| Compound | Space group | Case | Functional | Remark | Result |
|---|---|---|---|---|---|
| gas-phase dissociation GaH3(OMe2)⁺ → GaH2(OMe2) + H⁺ | - | - | ωB97M-V//ωB97X-D3(BJ) | not checked against measurements | D(0 K) 8.05 eV |
| Rh | No. 225 | A step (close-packed, with a square microfacet) on the (111) surface, unreconstructed, one layer high, from the vicinal (335) surface with terraces 8.5 Å wide | LDA on rescaled PBEsol geometries | the same calculation in r2SCAN+rVV10 missed its lab check | E_step per period along the step 592 meV; step energy per unit length 222.9 meV/Å |